Simulation summary

tetragonal TiFeNi4Al2 intermetallic in P4/mmm, (112) surface
functional: r²SCAN
WF: 4.55 eV

orthorhombic cesium calcium chloride (Cs2CaCl4) in Pbam
functional: r²SCAN
magnetic moment per atom: 0.00 μB/atom

Sr2AgReO6 in P21/c
functional: HSE06
calculated electronic band gap: 2.43 eV

monoclinic lanthanum tantalate
functional: r2SCANh
magnetic moment per atom: 0.00 μB/atom